When the band of the torsion of NH2 bonded to Hf (mixed with the wag of NH2 bonded to Hf; rock of NH2 bonded to Hf; one mode per cell) at the reacting site after the step N-Hf(NH2)(NEtMe)2* + NH3 → N-Hf(NH2)2(NEtMe)* + HNEtMe (earlier: Hf(NEtMe)4 binds at N-H and loses NEtMe as HNEtMe, then NH3 replaces the grafted group's NEtMe with NH2, releasing HNEtMe) on β-Si₃N₄(0001) with 6.0 NH₂/nm² and 6.0 NH/nm² (1.5 nm² supercell) is calculated with r²SCAN+rVV10 (remark: not checked against measurements; the product may have lower forms; less sure, as it couples to atoms that were held), the infrared intensity (per cell, field normal to the surface) is 2.5 km/mol.
We ran PBEsol on the band of the antisymmetric N-C stretch of CH3 bonded to N (mixed with the rock of CH3 bonded to N; one mode per cell) at the reacting site after the step O-Hf(C5H5)(NMe2)2* → O-HfH(C5H5)(NMe2)* + MeN=CH2 (earlier: HfCp(NMe2)3 binds at O-H and loses NMe2 as HNMe2) on α-cristobalite SiO₂(101) surface with 4.9 single silanol groups per nm² (1.6 nm² supercell) (remark: not checked against measurements; the product may have lower forms; rough, from few k-points) and found that its infrared intensity (per cell, summed over both in-plane directions) is 1.5 km/mol.
We ran PBEsol on the band of the bend of OH bonded to Ga and In (the 2nd highest in wavenumber of 4 such; one mode per cell) at the reacting site before the step O-SiH2(NEt2)* + H2O → O-SiH2(OH)* + HNEt2 (earlier: SiH2(NEt2)2 binds at O-H and loses NEt2 as HNEt2) on amorphous InGaZnO4 with 6.9 OH per nm² (1.2 nm² cell) (remark: not checked against measurements; one small patch, and a learned potential made the glass) and found that its infrared intensity (per cell, field normal to the surface) is 6.5 km/mol.
We ran r²SCAN+rVV10 on the band of the bend of OH bonded to Hf and two La (the 3rd highest in wavenumber of 3 such; one mode per cell) at the reacting site after the step O-H* + HfCl4 → O-HfCl3* + HCl on hydroxylated (0001) surface of hexagonal La₂O₃ with 10.0 OH groups per square nanometer (1.2 nm² supercell) (remark: not checked against measurements; one of several forms of this termination; the product may have lower forms) and found that its infrared intensity (per cell, field normal to the surface) is 31 km/mol.